As measured, Si3N4 (amorphous) has an electron affinity of 2 eV. Within PBEsol, the beta-Si3N4 (0001) surface in P6_3/m, No. 176 (4.4 Å thick) is found to have an electron affinity χ of 4.69 eV.

the ScInGa2O6 (10-10) surface in P-3m1, No. 164 (8.6 Å thick) was studied in PBEsol, where its electron affinity χ equals 4.51 eV.

the Ga2AlAsSb2 (100) surface in Imm2, No. 44 (8.6 Å thick) was studied in PBE, where its electron affinity χ equals 4.18 eV.

Experimentally, AlN (wurtzite, P63mc) has an electron affinity of 1.9 eV (298 K). Within LDA, the (110) surface of AlN in F-43m (4.7 Å film) is found to have an electron affinity χ of 3.61 eV.

the ordered Si0.5Ge0.25Sn0.25 (11-20) surface in P3m1, No. 156 (H-passivated thin film, t = 4.1 Å) was studied in LDA, where its electron affinity χ equals 2.98 eV.

the CdHgZnTe3 (11-20) surface in P3m1, No. 156 (9.0 Å thick) was studied in PBE+D3(BJ), where its electron affinity χ equals 3.87 eV.

As measured, CdS (P63mc) has an electron affinity of 4.5 eV (approximate value). Within PBEsol, the CdS (10-10) surface in P6_3/mmc, No. 194 (9.9 Å thick) is found to have an electron affinity χ of 5.04 eV.

Experimentally, TiO2 (rutile, P42/mnm) has an electron affinity of 4 eV (single crystal, derived from Au barrier height, assuming effective mass 9 m0, Au Schottky barrier). The (110) surface of rutile TiO2 in P42/mnm (6.4 Å film) was studied in PW91, where its electron affinity χ equals 4.90 eV.

Within PBEsol, the (001) surface of ZrOS in P213 (11.4 Å film) is found to have an electron affinity χ of 2.85 eV.

the HfSnS4 (110) surface in Imma, No. 74 (10.2 Å thick) was studied in PBE, where its electron affinity χ equals 5.20 eV.

When ZrO2 (phase not stated) is measured, the electron affinity is 2.5 eV. Within PBE, the polar orthorhombic ZrO2 (100) surface (5.3 Å thick) is found to have an electron affinity χ of 3.74 eV.

the TlBiSeTe (11-20) surface in R3m, No. 160 (6.6 Å thick) was studied in HSE06@PBE, where its electron affinity χ equals 4.01 eV.